When H_i in a-In-Ga-Zn-O (In:Ga:Zn = 1:2:1) is calculated with r2SCAN + transition-state theory (remark: a learned potential made the glass; the activation energy is too high, to judge by measurements), the standard deviation over samples of the activation energy of the defect's diffusivity (charge +1, 100 to 400 °C) is 0.17 eV.

We ran PBEsol on HSE06 geometries on a complex of a vacant Ga site and Sn replacing Ga (Va_Ga–Sn_Ga) in wurtzite GaN (charge -1, spin 1/2, about C1 symmetry, nucleus: Sn with 4 N at 1.96 to 2.11 Å, part of the defect, 4.63 Å from the atom with the most spin) and found that its net spin on the atom (in its Voronoi cell) is 0.000 electrons.

When Al (Fm-3m) (in shear on (111) along [-1-12], other stresses relaxed) is calculated with RPBE (remark: past the first instability in r2SCAN), the true shear stress (at 17.5% shear strain) is 4.40 GPa, the true shear stress (at 21% shear strain) is 4.65 GPa, the true shear stress (at 22.4% shear strain) is 4.66 GPa, the true shear stress (at 24.5% shear strain) is 4.62 GPa and the true shear stress (at 28% shear strain) is 4.41 GPa.

We ran r2SCAN-D4//ωB97X-D3(BJ) on the gas-phase dissociative ionization e⁻ + n-C3F7 → C2F4⁺ + CF3 + 2 e⁻ (parent molecule: heptafluoropropyl radical) (remark: not checked against measurements) and found that its thermochemical threshold energy at 0 K is 11.34 eV.

We ran hybrid DFT (HSE06) on Ta in an interstitial position (Ta_i) in rutile TiO2 (with the pure elements as reservoirs) (remark: a lower state may be missing; the guest may have taken a host atom's site; a hybrid suits this metal reservoir poorly; not checked against measurements) and found that its formation energy with Fermi level at valence band top (charge +4) is -12.84 eV and its formation energy with Fermi level at valence band top (charge +3) is -9.48 eV.

When CCC(C)O(ads) → CCCC(ads) + O(ads) on the Ru(10-11) surface is calculated with optB88-vdW//rev-vdW-DF2 (remark: the same calculation in rev-vdW-DF2 missed its lab check), the activation barrier from the adsorbed reactant is 1.20 eV.

We ran r2SCAN+rVV10 on the reaction Hf(NEtMe)4 → Hf(NEtMe)3* + NEtMe* (Hf(NEtMe)4 = tetrakis(ethylmethylamido)hafnium) at a full inhibitor layer of 3-hexyne (bound by hexyne → C6H9* + ½ H2; 2.7 per nm²) on clean Cu(111) surface (1.48 nm² cell) (remark: an unconfirmed saddle) and found that its reacting Hf-N distance at the transition state is 3.34 Å and its reacting N-Cu distance at the transition state is 2.06 Å.

We ran r2SCAN+rVV10 on AlMe2Cl adsorbed on a free sheet of graphene (coverage 0.77 per nm², intact) and found that its shortest nonbonded distance from adsorbate Al to surface C is 3.16 Å.

We ran r2SCAN+rVV10 on the reaction O-H* + HfCl4 → O-HfCl3* + HCl (first ligand exchange) on OH-terminated α-Al2O3(0001) with a bridging-OH coverage of 15.3 per nm² (1.37 nm² cell) and found that its Bader charge of the reacting H atom at the transition state is 0.45 e, its Bader charge of the reacting Hf atom at the transition state is 2.60 e and its Bader charge of the reacting Cl atom at the transition state is -0.50 e.

When S dopant on the N sublattice at the (11-20)-plane 180° domain wall in wurtzite AlN (the armchair inversion boundary, charge +1, one defect per 107 Å² of wall) is calculated with r2SCAN+rVV10 (remark: not checked against measurements; uncorrected for its images' field, which can attract the wall), the binding energy to the wall (positive if they attract) is 0.041 eV and the size of its energy difference between the two domains is 0.000 eV.

When the etch step (*Ge)GeF3 + H2O(g) → *GeH + GeF3(OH)(g) (H2O breaking the last Ge-Ge back bond; once the site has reacted with 2 HF) on (2×1)-reconstructed Ge(100) surface with each dimer atom capped by a single H (1.28 nm² cell) is calculated with r2SCAN+rVV10, the zero-point correction to the activation barrier (from the adsorbed state) is -0.15 eV, the zero-point correction to the transition-state energy (relative to the separated reactants) is -0.08 eV and the zero-point correction to the adsorption energy before reaction is 0.07 eV.

We ran r2SCAN+rVV10 on the reaction [C2H3O2]* + Hf(NEtMe)4 → NEtMe* + [C2H3O2]Hf(NEtMe)3 (Hf(NEtMe)4 = tetrakis(ethylmethylamido)hafnium) at a full inhibitor layer of acetic acid (bound by AcOH + NH2* → C2H3O2* + NH3; 4.3 per nm²), less one molecule per cell, on amorphous Si3N4 with 4.3 NH2 and 4.3 NH per nm² (1.16 nm² cell) (remark: not checked against measurements; crowded by its periodic images; from a constrained structure, not a true saddle; its edge-sharing tetrahedra may be unusually reactive; one patch of a glass that a learned potential made; the slab has a lower form) and found that its activation barrier (from the adsorbed state) is 2.15 eV.